Calculations on In₂TeS (R3m, no. 160) (temperature: 300) with r²SCAN+rVV10 yield a maximum directional lattice thermal conductivity at 300 K from the Boltzmann transport equation with r2SCAN of 9.37 W/(m·K), a lowest principal lattice thermal conductivity at 300 K from the phonon Boltzmann equation with r2SCAN force constants of 1.34 W/(m·K), a max/min LTC anisotropy at 300 K (DFT-r2SCAN + BTE) of 6.97, an isotopically pure average lattice thermal conductivity at 300 K (r2SCAN, BTE) of 6.76 W/(m·K), an average relative linewidth ⟨Γ/ω⟩ at 300 K from the r2SCAN phonon Boltzmann equation of 0.9 % and an off-diagonal fraction κ_OD/κ_L at 300 K (BTE, r2SCAN) of 0.0 %.